First-principles data

Ni4AuAl3 (space group P4/mmm), In substituting for Al (site 1 of 3), 1 in 12
functional: LDA
N(E) within ~0.4 eV of E_F: 0.487 states/eV per atom